DFT results

formula  case  theory  remark  result
gaseous RuCl2(CO)2  name: dicarbonyldichlororuthenium  r2SCAN-D4//ωB97X-D3(BJ)  not checked against measurements; a ground state's spin is unsure  IE_ad 9.31 eV
gaseous GeCl2(NEt2)  name: dichloro(diethylamido)germanium  PBE0-D3(BJ)//ωB97X-D3(BJ)  not checked against measurements; the ion is at best metastable  IE_ad 7.25 eV
gaseous CdF2  name: cadmium difluoride  r2SCAN-D4//ωB97X-D3(BJ)  not checked against measurements  IE_ad 12.61 eV; electron affinity at the fixed neutral geometry 0.71 eV; adiabatic electron affinity 1.41 eV; E(neutral) − E(anion) at the anion's equilibrium geometry 2.56 eV
gaseous CF3  name: trifluoromethyl radical  PBE0-D3(BJ)//ωB97X-D3(BJ)  -  IE_ad 9.08 eV
gaseous AlH(NMe2)2  name: bis(dimethylamido)hydridoaluminium  ωB97M-V//ωB97X-D3(BJ)  not checked against measurements  IE_ad 7.72 eV
gaseous c-C3F6O  name: hexafluoropropylene oxide  CCSD(T)//ωB97X-D3(BJ)  not checked against measurements  AIE (cation rearranges) 10.78 eV; AEA with rearrangement upon electron attachment 1.77 eV; vertical detachment energy of the rearranged anion 5.24 eV
gaseous PH2F  name: fluorophosphine  CCSD(T)//ωB97X-D3(BJ)  not checked against measurements  IE_ad 9.97 eV
gaseous Br2  name: bromine  r2SCAN-D4//ωB97X-D3(BJ)  -  IE_ad 10.24 eV
gaseous WI5  name: tungsten pentaiodide  PBE0-D3(BJ)//ωB97X-D3(BJ)  not checked against measurements; a ground state's spin is unsure; the ion may have a lower form  IE_ad 7.81 eV
gaseous GeH3(SiMe3)  name: (trimethylsilyl)germane  ωB97M-V//ωB97X-D3(BJ)  not checked against measurements  IE_ad 8.46 eV
gaseous GaMe2(nBu)  name: butyldimethylgallium  ωB97M-V//ωB97X-D3(BJ)  not checked against measurements  IE_ad 7.96 eV
gaseous CHFBrI  name: bromofluoroiodomethane  CCSD(T)//ωB97X-D3(BJ)  not checked against measurements  AIE (cation rearranges) 9.73 eV; electron affinity at the fixed neutral geometry 0.05 eV; adiabatic electron affinity (optimised anion fragmented but still loosely held together) 1.30 eV; VDE (fragmented anion, loosely held together) 3.40 eV
gaseous Zn(iPr)2  name: diisopropylzinc  B2GP-PLYP-D3(BJ)//ωB97X-D3(BJ)  not checked against measurements  IE_ad 7.57 eV
gaseous GeCl4  name: germanium tetrachloride  CCSD(T)//ωB97X-D3(BJ)  not checked against measurements  IE_ad 11.44 eV; electron affinity at the fixed neutral geometry 0.58 eV; adiabatic electron affinity 1.75 eV; E(neutral) − E(anion) at the anion's equilibrium geometry 3.45 eV
gaseous NHBr2  name: dibromoamine  B2GP-PLYP-D3(BJ)//ωB97X-D3(BJ)  not checked against measurements  IE_ad 9.13 eV; electron affinity at the fixed neutral geometry 0.65 eV; adiabatic electron affinity (optimised anion fragmented but still loosely held together) 2.26 eV; VDE (fragmented anion, loosely held together) 3.93 eV
gaseous WO2(NEtMe)  name: (ethylmethylamido)dioxotungsten  ωB97M-V//ωB97X-D3(BJ)  not checked against measurements  AIE (cation rearranges) 8.11 eV